Formula; Method; Remark; Adatom adsorption energy, E_ads = E(slab+atom) − E(slab) − E(atom) [eV]
a single F adatom on Mo(110); DFT (PBEsol); not checked against measurements; -5.332
a single Ir adatom on Rh(111) under 1.5% of biaxial compression; DFT (PBEsol); "the same calculation in r2SCAN+rVV10 missed its lab check on metal adatoms; functionals disagree on its spin"; -5.790
a single Co adatom on Co(0001) under 3% of biaxial tension; r2SCAN+rVV10; this method missed its lab check on metal adatoms; -3.961
lone Rh ad-atom on Cu(100); RPBE; the same calculation in r2SCAN+rVV10 missed its lab check on metal adatoms; -3.547
single adatom of Sb on a one-layer-thick MoS2 sheet; DFT (PBEsol); not checked against measurements; -0.471
lone Rh ad-atom on W(110); DFT (PBEsol); the same calculation in r2SCAN+rVV10 missed its lab check on metal adatoms; -7.173
lone Zr ad-atom directly on TiN(100), with no layer in between; r2SCAN+rVV10; "this method missed its lab check on metal adatoms; the program warned about an electronic state"; -3.481
a single Rh adatom on Si(111), with one F on each top Si atom; r2SCAN+rVV10; "this method missed its lab check on metal adatoms; it lies within the top layers, so is no ordinary adatom; may depend on the cell and k-mesh; an idealized termination"; -4.854
single Mo adatom on a 1-ML pseudomorphic Ru overlayer on Ta(110); RPBE; "the same calculation in r2SCAN+rVV10 missed its lab check on metal adatoms; the adatom is metastable, as it's lower once it enters or rearranges the surface; the clean slab's structure differs between functionals; the added element's arrangement is assumed"; -4.961
lone Nb ad-atom on Ru(0001); r2SCAN+rVV10; this method missed its lab check on metal adatoms; -6.864
a single Al adatom on Al(111) with Ge in a quarter of its top layer; DFT (PBEsol); "the same calculation in r2SCAN+rVV10 missed its lab check on metal adatoms; the added element's arrangement is assumed"; -2.952
one Mo atom adsorbed on bare NiSi(010) (Pnma, b < a and b < c); rev-vdW-DF2; "the same calculation in r2SCAN+rVV10 missed its lab check on metal adatoms; the thin slab distorts; the surface is metastable, as it has a lower form"; -5.949
one silicon atom adsorbed on a 1T-phase HfS2 monolayer; HSE06+D3(BJ)//r2SCAN+rVV10; "not checked against measurements; the program warned about an electronic state; may depend on the cell and k-mesh"; -2.280
a single S adatom on Pt(111); DFT (PBEsol); not checked against measurements; -5.635
F/graphene (single adatom); r2SCAN+rVV10; not checked against measurements; -1.543
single Ti adatom on Ti(0001) under 1.5% biaxial compressive strain; RPBE; the same calculation in r2SCAN+rVV10 missed its lab check on metal adatoms; -4.199